compound; space group; case; method; remark; result; measured
Gd2In2Se5S; Cm; -; rVV10; -; cell volume per atom 29 Å3/atom; -
AlBAs2; P-4m2; (001) biaxial strain, ε = +1%; RS-DDH; -; theoretical direct band gap 1.270 eV; -
Ti2Ag2NiCuZn2; P-4m2; -; r²SCAN; -; D(E) averaged from about 0.2 eV below to about 0.2 eV above E_F 0.649 states/eV per atom; -
CsNaMoCl6; P312; -; SevenNet-0 (machine-learned potential); doubtful: it relaxed to a cell whose proportions differ from the given one's by over 8%; lowest zone-center optical phonon frequency (negative if imaginary) 10.55 1/cm; -
Heusler ZrPd2Al; Fm-3m; +2% biaxial strain in the (001) plane; SCAN; -; theoretical bandgap 0.0 eV; unstrained ZrPd2Al (Heusler, Fm-3m): band gap 0 eV (a metal, no gap)
Ba2AlGeP; P2_1/m; -; HLE17; doubtful: the gap is so narrow that the bands may be inverted; conduction-band effective mass 0.82 m₀; -
HfWTi2C4; R3m; -; PET-OMAD-S (machine-learned potential); -; cell volume per atom 11 Å3/atom; -
B2PN; R3m; -; GW (G0W0@HSE06); -; theoretical bandgap 1.5 eV; -